{"formula": "BeHgSi2As4", "sg": "I-4", "case": "interstitial H", "xc": "r²SCAN+rVV10, against HSE06's band edges", "depth of the donor charge transition level from the CBM [eV]": 0.95, "acceptor energy level E_A measured from the top of the valence band [eV]": 0.73, "depth of the defect's deepest level from the nearer band edge [eV]": 0.73, "formation energy of H_i⁺ at the VBM [eV]": 1.11}
{"formula": "GdIn11Ge6Te35Se", "sg": "P1, triclinic", "xc": "r²SCAN+rVV10", "bulk modulus B [GPa]": 12}
{"formula": "ZrCuGe(210) surface", "sg": "Pnma, orthorhombic", "xc": "r2SCAN", "adsorption energy E_ads of Cl at the r2SCAN level [eV]": -1.97, "r2SCAN-calculated adsorption energy E_ads for OH [eV]": -1.48, "r2SCAN adsorption energy of Cl relative to that of OH [eV]": -0.49}
{"formula": "Pb4Rh6O19", "sg": "I23, cubic", "xc": "r2SCAN", "crystallographic density D_x [g/cc]": 7.79, "energy relative to the most stable decomposition products [meV per atom]": 150, "cohesive energy of the solid [eV atom⁻¹]": 4.27, "DOS at the Fermi level [per eV per atom]": 0.41}
{"formula": "LiGaSe2(100) surface", "sg": "Pna21, orthorhombic", "xc": "r²SCAN+rVV10", "surface energy [J m⁻²]": 0.54}
{"formula": "KTeO3", "sg": "Fm-3m, cubic", "xc": "r²SCAN+rVV10", "G-modulus [GPa]": 90, "elastic modulus [GPa]": 225}
{"formula": "Ra2Fe2GeO7", "sg": "P21, monoclinic", "xc": "r²SCAN+U", "bulk modulus B [GPa]": 82}
{"formula": "Hf4C3As", "sg": "P63/mmc, hexagonal", "xc": "r2SCAN", "net magnetization [μB/atom]": 0.00}